Computed values

Within HSE06 on r2SCAN geometries, a Zn atom (bonded to 4 O at 1.94 to 2.08 Å) in a-InGaZnO4 cooled at a rate of 3 × 10¹² K/s (pristine structure from quench run 7) (remark: such values missed their lab check; a learned potential made the glass) is found to have a ⁶⁷Zn NMR quadrupolar coupling parameter C_Q of 23.2 MHz.